DFT results

Sr4Mg3Zn2, thin (110)-oriented layer, approximately 8 Å thick, indexed in the unit cell of the ordered structure by DFT (r2SCAN) -> density of states within about 0.2 eV of the Fermi energy 0.922 states/eV per atom
Fe3Ni7 (110) surface [C2/m], film thickness 13.4 Å by DFT (LDA) -> density of states within about 0.2 eV of the Fermi energy 0.982 states/eV per atom, spin polarisation near the Fermi level -62.96 %, maximum local spin moment 3.081 μ_B
Ta3Mo [Immm], (010) surface, 9.2 Å film by DFT (PBEsol) -> density of states within about 0.2 eV of the Fermi energy 1.065 states/eV per atom
TaMo10 (110) surface [C2/m], film thickness 12.4 Å by optPBE-vdW -> density of states within about 0.2 eV of the Fermi energy 0.779 states/eV per atom
Zr2TiNi (110) surface [P4mm], film thickness 6.5 Å by DFT (r2SCAN) -> density of states within about 0.2 eV of the Fermi energy 1.312 states/eV per atom
Zr2Ru3PdSi3 (110) surface [Amm2], film thickness 7.1 Å by DFT (PBEsol) -> density of states within about 0.2 eV of the Fermi energy 0.672 states/eV per atom
FeCo3 (11-20) surface [R-3m], film thickness 6.2 Å by hybrid DFT (HSE06) -> density of states within about 0.2 eV of the Fermi energy 0.194 states/eV per atom, spin polarisation near the Fermi level 15.14 %, maximum local spin moment 3.362 μ_B
Fe6Ga2Al [C2/m], (100) surface, 3.9 Å film by DFT (r2SCAN) (remark: doubtful: the cells may differ in a second way, such as a distortion that only some of them made, so their differences needn't come from the stated change) -> density of states within about 0.2 eV of the Fermi energy 0.554 states/eV per atom, spin polarisation near the Fermi level -10.24 %
NiSbTe (001) surface [P2_13], film thickness 9.4 Å by DFT (PBEsol) -> density of states within about 0.2 eV of the Fermi energy 0.448 states/eV per atom
NbAu (110) surface [P4/mmm], film thickness 10.0 Å by DFT (PBEsol) -> density of states within about 0.2 eV of the Fermi energy 0.766 states/eV per atom
NbNiSi [P4/nmm] by DFT (LDA) -> density of states within about 0.2 eV of the Fermi energy 0.804 states/eV per atom
Mg2Ir3Zn6, thin (100)-oriented layer, approximately 9 Å thick, indexed in the unit cell of the ordered structure by DFT (r2SCAN) -> density of states within about 0.2 eV of the Fermi energy 0.457 states/eV per atom